DFT results

r2SCAN+rVV10 run on Sc4BiSbTe2 (space group P2/m) finished: calculated band gap = 0.00 eV